Compound & Symmetry & Case & Method & Remark & Result \\
\hline
tetragonal Au$_{4}$MnS$_{4}$ & I$\bar{4}$2m, #121 & - & r2SCAN+rVV10 & - & volume 20.9 Å³ per atom \\
rhombohedral AuSn & R$\bar{3}$m, #166 & - & LDA & doubtful: it includes the strain energy of another functional's geometry & energy relative to the P63/mmc structure 63.01 meV/atom \\
tetragonal FeNiPt$_{2}$ & P4/mmm, #123 & biaxial ε$_{∥}$ = -0.75%, (001) plane & HISS & - & density of states within about 0.2 eV of the Fermi level 0.205 states/eV per atom; spin polarisation near the Fermi level -23.39 %; largest spin moment on one atom 3.754 μB \\
tetragonal Ni$_{2}$PuSi$_{2}$ & I4/mmm, #139 & - & PBEsol & - & lattice constant a 3.873 Å; lattice constant c 9.690 Å; density 9.540 g/cm³; mean distance to the nearest neighbour 2.427 Å \\
Ge3NO4F3 & R3 & - & r2SCAN+rVV10 & - & formation energy -1.27 eV per atom \\
rhombohedral Y$_{2}$Zn$_{17}$ & R$\bar{3}$m, #166 & biaxial ε$_{∥}$ = +1.2%, (0001) plane & PBEsol & - & reflectance at 589 nm 63.14 %; refractive index at 589 nm 4.274; extinction coefficient at 589 nm 4.309; refractive index at 193 nm 0.420; extinction coefficient at 193 nm 2.114 \\
triclinic HfO$_{16}$Ti$_{7}$ & P1, #1 & under uniaxial strain of +1% in the [001] direction & PET-MAD-S 1.6 (machine-learned potential) & - & volume 11.0 Å³ per atom \\
monoclinic Mo$_{4}$Ti & C2/m, #12 & - & MACE-MPA-0 (machine-learned potential) & - & formation energy -0.11 eV per atom \\